Calculated properties

formula; space group; case; expt.; method; result
ThMnTe3; Cmcm; -; -; r2SCAN+rVV10; "mean phonon frequency ⟨ω⟩ for Mn atoms 118 cm^-1; mean phonon frequency ⟨ω⟩ for Th atoms 88 cm^-1; mean phonon frequency ⟨ω⟩ for Te atoms 103 cm^-1"
Ga2Mg3Se6; R3; electrons; -; HSE06 with spin–orbit coupling; "thermopower S with 1e+18 carriers/cm³ at 300 K -314 μV/K; thermopower S with 1e+19 carriers/cm³ at 300 K -137 μV/K; thermopower S with 1e+20 carriers/cm³ at 300 K -38 μV/K"
Cs2NaAl3F12; R-3m; electrons; -; HSE06 with spin–orbit coupling; "thermopower S with 1e+18 carriers/cm³ at 300 K -402 μV/K; thermopower S with 1e+19 carriers/cm³ at 300 K -211 μV/K; thermopower S with 1e+20 carriers/cm³ at 300 K -68 μV/K"
CuK2F4; Cmce; -; CuK2F4 (phase not stated): density 3.29 g/cm³; r²SCAN; "E_hull 0.0 meV/atom; energy of cohesion 3.86 eV per atom; mass per unit volume 3.35 g/cm^3"